First-principles data

With MACE-MPA-0 (machine-learned potential), we obtain for Ba4ZnHgO6 in No. 9 an energy of mixing from Ba2ZnO3 and Ba2HgO3 in the C2/c structure of 10.12 meV/atom.